DFT results

Compound, Symmetry, System, Theory, "Computed direct gap Eg,dir [eV]"
indium gallium nitride In2GaN3, #164, "ε_[0001] = -1.5%, uniaxial", HSE06, 1.821